When NaInBiSb$_3$ (Pnma) is calculated with r2SCAN meta-GGA, the shear modulus is 11 GPa and the Young's modulus is 28 GPa.
When KLaSe$_2$ (R$\bar{3}$m) is calculated with r2SCAN+rVV10, the shear modulus is 23 GPa and the Young's modulus is 56 GPa.
When YScTe$_2$ (Pmma) is calculated with r2SCAN meta-GGA, the shear modulus is 34 GPa and the Young's modulus is 87 GPa.
We ran r2SCAN+U on Cu$_2$TiTa$_3$O$_{11}$ (Cc) and found that its shear modulus is 68 GPa and its Young's modulus is 181 GPa.
We ran r2SCAN+rVV10 on Cu$_2$Mg$_2$CdTe$_4$ (P$\bar{3}$m1) and found that its shear modulus is 18 GPa and its Young's modulus is 49 GPa.
We ran r2SCAN meta-GGA on BeP$_2$N$_4$ (I$\bar{4}$2d) and found that its shear modulus is 185 GPa and its Young's modulus is 448 GPa.
When K$_7$Ba$_5$Cu$_7$O$_{12}$ (P$\bar{1}$) is calculated with r2SCAN+U, the shear modulus is 22 GPa and the Young's modulus is 58 GPa.
When BaGe$_2$P$_2$ (P4$_2$mc) is calculated with r2SCAN+rVV10, the shear modulus is 36 GPa and the Young's modulus is 89 GPa.
When Pt$_{13}$As$_2$S$_{24}$ (C2/m) is calculated with r2SCAN meta-GGA, the shear modulus is 27 GPa and the Young's modulus is 69 GPa.
We ran r2SCAN meta-GGA on PbLa$_4$Ti$_4$O$_{15}$ (P$\bar{3}$c1) and found that its shear modulus is 80 GPa and its Young's modulus is 207 GPa.
We ran r2SCAN meta-GGA on Ho2AgIn3 (P3m1) and found that its shear modulus is 42 GPa and its Young's modulus is 106 GPa.
When InSb$_2$S$_4$Cl (C2/m) is calculated with r2SCAN+rVV10, the shear modulus is 8 GPa and the Young's modulus is 22 GPa.
We ran r2SCAN meta-GGA on Ba2Ca2Zn3As3F5 (R-3m) and found that its shear modulus is 33 GPa and its Young's modulus is 85 GPa.
We ran r2SCAN meta-GGA on Ca$_3$MgZn$_6$N$_6$F$_2$ (R3m) and found that its shear modulus is 64 GPa and its Young's modulus is 161 GPa.
We ran r2SCAN meta-GGA on Li$_2$YAlS$_4$ (I$\bar{4}$2m) and found that its shear modulus is 22.5 GPa and its Young's modulus is 59 GPa.
We ran r2SCAN+rVV10 on PbSn$_3$Se$_4$ (R3m) and found that its shear modulus is 25 GPa and its Young's modulus is 63 GPa.